First-principles data

formula; symmetry; case; functional; result
TiVO4; P-421m; +3% biaxial strain in the (100) plane, other dimensions held; MACE-MPA-0 (machine-learned potential); "ΔE vs. the undeformed cell 23.52 meV per atom; mean in-plane normal stress in the tension-positive convention 8.974 GPa"
MnFePt2Ni4; Pmmm; -; DFT-r2SCAN; computed energy band gap 0.00 eV
tetragonal CaTiO3; I4/mcm; -3% uniaxial strain along [110], other dimensions held; rigid-ion Morse (force field); "ΔE vs. the undeformed cell 9.862 meV per atom; stress along the uniaxial loading direction (positive for tension) -9.785 GPa"
Ru3WO8; R-3; -; DFT (LDA); electronic DOS in a window of about ±0.4 eV centered on the Fermi energy 0.623 states/eV per atom